{"compound": "Y11ScPd2Ni2", "space_group": "P1", "system": "middle pair", "method": "MACE-MPA-0 (machine-learned potential)", "pair interaction energy E_int (negative values indicate attraction) [eV]": -0.146}